| Crystal | Space group | Case | Theory | Result |
|---|---|---|---|---|
| orthorhombic KBa2BiO5 | Immm | - | r2SCAN meta-GGA | a-axis length 4.280 Å; cell parameter along the b axis 6.479 Å; unit-cell edge length c 12.22 Å; density ρ 5.907 g/cm3; mean nearest-neighbor separation 2.338 Å; shortest K–neighbor distance in the first coordination shell 3.208 Å |
| monoclinic SrAgO2 | C2/m | under uniaxial strain of +1.2% in the [001] direction | r2SCAN meta-GGA | a-axis length 7.190 Å; cell parameter along the b axis 9.502 Å; unit-cell edge length c 3.630 Å; density ρ 6.094 g/cm3; mean nearest-neighbor separation 2.172 Å; shortest Ag–neighbor distance in the first coordination shell 2.053 Å |